Calculated properties

Within r²SCAN+rVV10//rev-vdW-DF2, scission of surface-bound CH3OH into surface-bound CH3 and OH on Ir(100) (remark: the same calculation in rev-vdW-DF2 missed its lab check) is found to have an activation barrier from the adsorbed reactant of 1.53 eV and an energy of the transition state relative to the gas-phase reactant of 0.60 eV.
dmbd release from adsorbed Ru(dmbd)(CO)3, Ru(dmbd)(CO)3* → Ru(CO)3* + dmbd*, on Ru(0001) at a CO precoverage of 7.5 nm⁻² (1.59 nm² cell, dmbd: 2,3-dimethylbutadiene) was studied in optB88-vdW//rev-vdW-DF2 (remark: the same calculation in rev-vdW-DF2 missed its lab check on clean surfaces' barriers; DFT didn't follow the whole path; an earlier saddle may be higher), where its activation barrier from the adsorbed reactant equals 2.45 eV and its energy of the transition state relative to the gas-phase reactant equals -0.65 eV.